First-principles data

Formula, System, Method, Remark, Result
vacuum-separated HfO₂ (100) slab containing 6 cation planes and constructed from the non-centrosymmetric orthorhombic structure (space group Pca2_1), "unpassivated surfaces, 2×1 lateral cell, c as the polar axis", r2SCAN+rVV10, not checked against measurements; the k-mesh can miss a band edge, "electron affinity (from the bulk band edge, mean of both faces) 3.04 eV"
freestanding (112)-oriented tetragonal ZrO₂ (P42/nmc) thin film with a thickness of 8 cation layers, "hkl relative to a 3.6 Å × 3.6 Å × 5.2 Å cell, unpassivated", one-shot HSE06 on r2SCAN+rVV10 orbitals and geometries, not checked against measurements; it may have no barrier to the lower form; only metastable; the k-mesh can miss a band edge, "electron affinity (from the bulk band edge, mean of both faces) 1.18 eV"
isolated slab of 4 cation layers cleaved from bulk rutile TiO₂ (P42/mnm) along the (110) plane, "2×1 slab model with a 38 Å² cross section, 4 H₂O added to each of its two faces", r2SCAN+rVV10, not checked against measurements; some molecules are loosely bound and turn easily; sensitive to the arrangement of H; the k-mesh can miss a band edge, "electron affinity (from the bulk band edge, mean of both faces) 4.25 eV"
"(10-10)-cut slab of B4 (wurtzite, P63mc) ZnO with 3 cationic layers and vacuum on both sides", no adsorbates, HSE06 on r2SCAN+rVV10 geometries, not checked against measurements; the k-mesh can miss a band edge, "electron affinity (from the bulk band edge, mean of both faces) 4.67 eV"
vacuum-separated Hf₀.₅Zr₀.₅O₂ (011) slab containing 8 cation planes and constructed from the non-centrosymmetric orthorhombic structure (space group Pca2_1), "polar axis c, Hf and Zr in alternate planes, at -3% biaxial strain, with 1 × (OH⁻ added on the positive face and H⁺ added on the negative face) per 35 Å² cell", one-shot HSE06 on r2SCAN+rVV10 orbitals and geometries, not checked against measurements; sensitive to the arrangement of H; the k-mesh can miss a band edge, "electron affinity (from the bulk band edge, polarization's positive face) 2.11 eV; electron affinity (from the bulk band edge, polarization's negative face) 1.21 eV"
isolated slab of 3 cation layers cleaved from bulk rutile GeO₂ (P42/mnm) along the (110) plane, no adsorbates, one-shot HSE06 on r2SCAN+rVV10 orbitals and geometries, not checked against measurements; the k-mesh can miss a band edge, "electron affinity (from the bulk band edge, mean of both faces) 5.71 eV"
"theta-Al₂O₃ (100) slab model (space group C2/m, 6 cation layers, no substrate)", "planes indexed in a 11.8 × 2.9 × 5.6 Å lattice, strained by -2% along both in-plane axes, bare surfaces", HSE06 on r2SCAN+rVV10 geometries, not checked against measurements; the k-mesh can miss a band edge, "electron affinity (from the bulk band edge, mean of both faces) 1.08 eV"
free-standing (110) film of 8 cation layers cut from zinc blende (F-43m) GaN, "hkl relative to a 4.5 Å × 4.5 Å × 4.5 Å cell, unpassivated", r2SCAN+rVV10, not checked against measurements; the k-mesh can miss a band edge, "electron affinity (from the bulk band edge, mean of both faces) 4.06 eV"